Task: estimate the r2SCAN-D4//ωB97X-D3(BJ) result for the reactant complex of the gas-phase reaction Si(CH3)3(NHSi(CH3)3) + Si(NH2)(OSiH3)3 → Si(CH3)3(NHSi(OSiH3)3) + Si(CH3)3(NH2) (singlet; second reactant: a molecular model of an amino group on oxide; surface modeled: silicon oxynitride) (remark: not checked against measurements).
Answer: enthalpy at 298 K with respect to the infinitely separated reactants -31.4 kJ mol⁻¹

Q: What does DD-RSH-CAM give for a magnesium-for-zirconium substitution (Mg_Zr) in zirconium orthosilicate (ZrSiO4) (space group #141) (remark: this charge state isn't settled)?
A: The Mg–O nearest-neighbour bond length for charge -2 is 2.16 Å and the Mg displacement from the ideal lattice site, charge state -2 is 0.00 Å.

Q: What does transition-state theory on rev-vdW-DF2//r2SCAN+rVV10 give for tricarbonyl(trimethylenemethane)ruthenium adsorbed on a full inhibitor layer of butylphosphonic acid (bound by BuPO3H2 + OH* → PC4H10O3* + H2O; 4.5 per nm²) on hydroxylated m-ZrO2(-111) with 4.5 bridging OH/nm² (1.33 nm² of surface per supercell) (remark: not checked against measurements; the reference layer relaxed to a lower form; with estimated vibrations)?
A: The log10 of the molecular desorption rate constant in s⁻¹ at 150 °C is 12.9.

Task: estimate the r2SCAN+rVV10 result for a free-standing (110) slab of polar orthorhombic (Pca21) Hf0.5Zr0.5O2 with 8 cation layers (c as the polar axis, Hf layers alternating with Zr layers, each surface carrying 3 adsorbed HF per 37 Å²) (remark: not checked against measurements).
Answer: surface energy σ (mean of both faces, relative to the crystal and free HF at 0 K) -1.0 J/m², E_rel w.r.t. monoclinic P21/c bulk and HF(g) at 0 K -238.3 meV per cation, energy of the parent bulk crystal relative to the bulk monoclinic (P21/c) phase 39.3 meV per cation and binding energy per adsorbed HF relative to the pristine film (negative for favorable binding) -2.244 eV

Q: What does HSE06 hybrid DFT give for O vacancy close to the Al0.25Ga0.75N(0001)/Al2O3 interface (a-Al2O3/Al0.25Ga0.75N(000-1) N-face, interface 2, 1.7 Å into the a-Al2O3, site bonded to 3 Al) (remark: one site in one model; this method missed its lab check)?
A: The a_iso (27Al, atom with the most spin, q = +1) is 323.7 MHz.

Q: What does LAK on r2SCAN geometries give for a Zn atom (bonded to 4 O; 2.45 Å from the defect) at interstitial H (charge +1; as a hydroxyl; nearest metals Ga at 2.4 Å, Zn at 2.5 Å, Ga at 2.9 Å, In at 3.0 Å and In at 3.0 Å) in a-InGaZnO (In:Ga:Zn = 1:3:2) (remark: such values missed their lab check; a learned potential made the glass; the sign means little, as η is near 1)?
A: The C_Q(⁶⁷Zn) is -10.3 MHz.

Q: What does rev-vdW-DF2 give for the reaction Rh(Me-amd)(CO)2* → Rh(CH3NC(CH2)NCH3)(CO)2* + H* on Si-terminated MnP-type RhSi(011) (axes b < a < c) (Me-amd: N,N'-dimethylacetamidinate) (remark: this method puts whole depositions too far uphill)?
A: The Δ_rE for separately adsorbed species is 0.15 eV.

Q: What does scalar-relativistic CCSD(T) give for the He–O pair (neutral atoms, isolated) (lowest state found, E(AB) − E(A) − E(B)) (remark: not checked against measurements)?
A: The pair potential V(r) at r = 2 Å is 0.133 eV, the pair potential V(r) at r = 2.2 Å is 0.051 eV and the pair potential V(r) at r = 2.4 Å is 0.017 eV.

Q: What does r2SCAN+rVV10 give for Sb_6 cluster adsorbed on Mo(110) (most favorable adsorption geometry found, cluster unreacted with the surface) (remark: this method missed its lab check)?
A: The island binding energy per atom with respect to well-separated adatoms (> 0 if bound) is -0.19 eV, the per-atom atomisation energy of the adsorbed cluster into gas-phase atoms, leaving the clean slab is 4.67 eV, the energy cost of dividing into two surface-bound clusters with 4 and 2 atoms is 0.02 eV and the energy cost of dividing into two surface-bound clusters with 3 and 3 atoms is -0.19 eV.

Q: What does rev-vdW-DF2 give for the reaction B2* → 2 B* on Al-terminated γ-TiAl(110) (remark: not checked against measurements)?
A: The Δ_rE for separately adsorbed species is 0.88 eV.

Task: estimate the rev-vdW-DF2//r2SCAN+rVV10 result for the reaction Bi (adatom) + P (top layer) → Bi (top layer) + P (adatom) (an adatom's exchange into the top layer) on clean InP(110) surface (slab model with a 1.47 nm² lateral cell) (remark: not checked against measurements).
Answer: reaction energy (negative = exothermic) 0.57 eV

Task: estimate the r2SCAN+rVV10 result for MoOCl4 adsorbed on TiN(111) + 1 ML O (next-layer N sites) + 1/3 ML H (on O) (0.93 nm² of surface per supercell) (remark: includes a rearrangement of the surface).
Answer: closest Cl···Ti contact, Cl of the molecule to Ti of the surface 2.34 Å, closest O···H contact, O of the molecule to H of the surface 1.64 Å, closest Cl···H contact, Cl of the molecule to H of the surface 2.05 Å, relative lengthening of the molecule's most elongated Mo-Cl bond upon adsorption 11 % and Q_Bader(adsorbate) -1.03 e